* Li2Cu5Si4O14 (P-1): hybrid DFT (HSE06) net moment 0.00 μB per atom
* C6H6O8N4 (P-1): r²SCAN+rVV10 net moment 0.00 μB per atom
* Ag3P11 (Cm, No. 8): DFT (r2SCAN) net moment 0.00 μB per atom
* YNi2Ga3 (P6/mmm, No. 191): DFT (r2SCAN) net moment 0.00 μB per atom